Calculated properties

We ran DFT-r2SCAN on La2GeRuO8 (C2) and found that its field gradient Vzz (Ge) is -3.99 ×10²¹ V/m², its field gradient's asymmetry (Ge) is 0.32, its quadrupole coupling size (Ge) is 18.9 MHz, its highest NQR line (Ge) is 3.12 MHz, its field gradient Vzz (Ru) is 13.7 ×10²¹ V/m² and its field gradient's asymmetry (Ru) is 0.46.
We ran r2SCAN+U on CaNi2O4 (I41/amd) and found that its Curie temperature is 30 K, its mean field temperature is 43 K, its Curie Weiss temperature is 43 K, its magnon bandwidth is 43 meV, its spin wave stiffness is 47 meV Å² and its exchange stiffness is 0.48 pJ/m.